Computed values

With r2SCAN, we obtain for Fe at the Σ5 (310)[001] symmetric tilt grain boundary in bcc Mo (substituting for Mo 1.2 Å from the boundary plane, one solute atom per 0.78 nm²) (remark: this method missed its lab check) a segregation energy from substitutional solution in bulk molybdenum (negative when the solute is bound) of -0.26 eV.